1. Cu₂CoSiO₅ (space group #12), temperature: 300, grain: 50: Boltzmann equation in PET-OMat, on a structure that the potential relaxed and DFT didn't mean width of the phonons, as a share of their frequency, at 300 K by the Boltzmann equation in a learned potential 4.67 %, share of the lattice thermal conductivity that is tunnelling between modes at 300 K by the Boltzmann equation in a learned potential 18.63 %, share of the heat-carrying phonons' scattering that is by four-phonon collisions at 300 K by the Boltzmann equation in a learned potential 17.0 %, free path beyond which half of the heat is carried at 300 K by the Boltzmann equation in a learned potential 24.7 nm